Crystal; System; Theory; Remark; Al 2p XPS chemical shift relative to the defect-free host [eV]
α-aluminum oxide; Au substituting for Al, charge +2, atom: Al with 6 O at 1.80 to 2.10 Å, 2.8 Å from the defect; HSE06 ΔSCF on r2SCAN geometries; such values missed their lab check, which had only other elements; 1.29